Computed values

With PBE, we obtain for Al4P3N [P-43m] (remark: without LO-TO splitting) a highest Γ-point phonon frequency of 499 cm-1.

Calculations on TaSbO5 [Pm] with PBE+U yield an atomic volume of 14.1 Å³ per atom.